Relaxed structures from a DFT study of these cases:
- MoO2Cl2 adsorbed on a full inhibitor layer of butanethiol (bound by BuSH + OH* → C4H9S* + H2O; 5.7 per nm²) on wurtzite CoO(0001) with 5.7 bridging OH per nm² (a model of cobalt's native oxide)
- the reaction [C4H9S]* + MoO2Cl2 → Cl* + [C4H9S]MoO2Cl* at a full inhibitor layer of butanethiol (bound by BuSH + OH* → C4H9S* + H2O; 5.7 per nm²) on wurtzite CoO(0001) with 5.7 bridging OH per nm² (a model of cobalt's native oxide)
- the reaction MoO2Cl2 → MoO2Cl* + Cl* at a full inhibitor layer of butanethiol (bound by BuSH + OH* → C4H9S* + H2O; 5.7 per nm²) on wurtzite CoO(0001) with 5.7 bridging OH per nm² (a model of cobalt's native oxide)
- MoO2Cl2 adsorbed on a full inhibitor layer of butanethiol (bound by BuSH + OH* → C4H9S* + H2O; 5.7 per nm²), less one molecule per cell, on wurtzite CoO(0001) with 5.7 bridging OH per nm² (a model of cobalt's native oxide)
- the reaction O-H* + MoO2Cl2 → O-MoO2Cl* + HCl at a full inhibitor layer of butanethiol (bound by BuSH + OH* → C4H9S* + H2O; 5.7 per nm²), less one molecule per cell, on wurtzite CoO(0001) with 5.7 bridging OH per nm² (a model of cobalt's native oxide)
- the reaction MoO2Cl2 → MoO2Cl* + Cl* at a full inhibitor layer of butanethiol (bound by BuSH + OH* → C4H9S* + H2O; 5.7 per nm²), less one molecule per cell, on wurtzite CoO(0001) with 5.7 bridging OH per nm² (a model of cobalt's native oxide)
- the reaction [C4H9S]* + MoO2Cl2 → Cl* + [C4H9S]MoO2Cl at a full inhibitor layer of butanethiol (bound by BuSH + OH* → C4H9S* + H2O; 5.7 per nm²), less one molecule per cell, on wurtzite CoO(0001) with 5.7 bridging OH per nm² (a model of cobalt's native oxide)

They can include metastable forms and reference structures, such as a clean host or a free molecule. Learned potentials proposed many of the starting structures, and made any amorphous part.

A slab (C24ClCo48H63O49S6), relaxed in r2SCAN+rVV10 with the first 40 atoms held:
191
Lattice="12.7368 0 0 -6.3684 11.0304 0 0 0 30" pbc="T T F"
H 1.754 0.906 6
H 8.122 0.905 6.001
H 0.161 3.662 6
H 6.529 3.664 6.001
H -1.429 6.42 6.001
H 4.937 6.42 6
H -3.023 9.176 6.001
H 3.343 9.177 6.001
O 1.616 0.841 6.953
O 7.983 0.842 6.953
O 4.662 0.851 7.036
O 11.029 0.853 7.035
O 0.023 3.599 6.952
O 3.07 3.609 7.035
O 6.391 3.6 6.953
O 9.437 3.61 7.036
O -1.568 6.356 6.953
O 1.477 6.366 7.035
O 4.799 6.357 6.953
O 7.845 6.368 7.035
O -3.161 9.113 6.953
O -0.115 9.124 7.035
O 3.206 9.114 6.953
O 6.253 9.125 7.036
Co -0.131 1.685 7.573
Co 6.237 1.686 7.574
Co -1.722 4.443 7.574
Co 4.645 4.444 7.575
Co -3.314 7.199 7.574
Co 3.053 7.201 7.575
Co -4.906 9.958 7.574
Co 1.461 9.959 7.574
Co 3.227 1.888 7.74
Co 9.595 1.89 7.74
Co 1.635 4.645 7.739
Co 8.002 4.647 7.74
Co 0.044 7.403 7.741
Co 6.411 7.405 7.74
Co -1.549 10.16 7.74
Co 4.818 10.162 7.739
O -0.096 1.841 9.537
O 6.278 1.855 9.528
O 4.73 4.594 9.545
O -3.234 7.343 9.539
O 3.138 7.34 9.541
O 1.613 10.123 9.523
O -4.755 10.151 9.519
O -1.664 4.576 9.555
O 3.147 1.803 9.682
O 9.526 1.818 9.696
O 1.594 4.584 9.665
O 7.987 4.582 9.676
O -0.152 7.339 9.661
O 6.241 7.351 9.656
O -1.646 10.077 9.678
O 4.714 10.105 9.686
Co 1.491 0.94 10.231
Co 7.866 0.928 10.179
Co -0.058 3.682 10.19
Co 6.332 3.695 10.185
Co 1.505 6.465 10.189
Co 7.884 6.464 10.221
Co 0.008 9.209 10.225
Co 6.381 9.225 10.189
Co 4.745 0.889 10.324
Co 3.175 3.649 10.318
Co -1.72 6.38 10.319
Co 4.676 6.401 10.308
Co 3.132 9.146 10.293
Co -3.252 9.152 10.289
Co 11.114 0.907 10.378
Co 9.541 3.646 10.392
O 7.762 0.985 12.122
O 0.124 3.78 12.108
O 6.518 3.759 12.123
O 7.716 6.548 12.128
O 1.331 6.553 12.111
O 0.148 9.309 12.14
O 6.505 9.33 12.098
O 1.401 1.044 12.174
O -3.208 9.071 12.243
O 4.707 0.803 12.282
O 3.18 3.597 12.27
O -1.715 6.286 12.296
O 4.723 6.341 12.275
O 3.219 9.014 12.262
O 11.058 0.844 12.354
O 9.519 3.57 12.374
Co 6.214 1.933 12.757
Co 4.85 4.482 12.821
Co 1.667 4.751 12.805
Co -0.22 7.483 12.799
Co -4.695 10.249 12.833
Co 1.738 10.177 12.772
Co -0.151 1.966 12.882
Co 8.028 4.727 12.894
Co -3.321 7.244 12.933
Co 3.028 7.162 12.888
Co 6.202 7.527 12.866
Co -1.571 9.97 12.936
Co 4.819 9.985 12.93
Co 9.371 1.698 12.992
Co 3.08 1.75 12.987
Co -1.541 4.437 12.954
O -1.085 8.55 14.222
Cl 5.197 2.993 14.636
S 2.862 0.056 14.666
S 8.984 0.125 14.732
S -0.606 3.254 14.728
S 2.6 5.725 14.705
S 8.473 6.065 14.696
S 5.696 8.86 14.719
H -1.721 8.247 14.88
H 6.578 0.49 15.013
H 0.268 6.215 15.169
H 1.292 7.627 15.457
C 1.217 6.546 15.603
H 3.511 8.406 15.605
C 7.418 0.301 15.689
H 0.773 0.661 15.716
H 11.245 1.45 16.028
H 10.108 2.781 15.953
C 4.52 8.334 16.016
C 1.811 0.639 16.056
C 11.161 2.536 16.103
H -2.387 5.373 16.064
H 0.877 10.353 16.146
H 7.614 2.359 16.227
C 9.278 5.504 16.235
H 4.724 7.283 16.232
H 2.124 1.662 16.28
H 8.851 4.523 16.462
C 7.507 1.393 16.735
H 5.375 1.433 17.013
H -4.751 9.76 17.009
H 4.475 10.245 16.981
C 1.265 6.201 17.078
H 1.127 5.121 17.2
H -3.216 7.417 17.201
H 8.409 1.247 17.34
C 4.642 9.198 17.26
C -4.398 10.766 17.266
C -1.073 3.026 17.449
C 8.995 6.47 17.377
H 7.927 6.713 17.382
H -1.109 4.121 17.487
H 2.259 6.434 17.471
H -0.787 6.702 17.484
H -3.334 10.676 17.514
C 6.276 1.429 17.636
H -0.018 2.752 17.561
H 0.324 8.037 17.692
H 5.66 9.13 17.659
H 6.267 3.568 17.947
C 0.207 6.961 17.869
H 2.628 8.804 17.894
H 0.147 0.38 18.205
H 6.239 0.512 18.235
C 3.635 8.784 18.329
C 1.204 0.271 18.47
H 10.827 1.347 18.481
C 6.277 2.652 18.544
H 9.81 2.771 18.505
C 10.849 2.436 18.594
H 3.823 7.743 18.615
H 1.568 1.277 18.707
H -2.286 5.603 18.709
C -3.342 5.89 18.73
H 8.832 4.966 18.9
H 5.404 2.67 19.199
H 7.17 2.671 19.176
H 3.378 10.694 19.322
C 0.287 6.67 19.361
H -5.415 9.406 19.489
H 0.183 5.599 19.555
C 3.673 9.671 19.566
H -3.041 7.794 19.721
C -5.035 10.409 19.696
H 1.255 6.981 19.762
C -3.583 6.859 19.878
H -0.492 7.19 19.921
C -1.344 2.795 19.969
H 8.093 7.105 19.965
H 4.677 9.708 19.994
H -3.99 10.307 19.998
H -0.306 2.472 20.074
H -1.374 3.874 20.135
H 2.992 9.308 20.338
H -5.592 10.81 20.545
H 10.812 2.321 20.763
H -3.259 6.438 20.832
